[r2SCAN+U] orthorhombic titanium oxide (Ti₂O₃) (Immm): formation energy = -3.15 eV per atom; vs expt.: Ti2O3 (R-3c): formation enthalpy -1520 kJ/mol, or -3.151 eV/atom (298 K)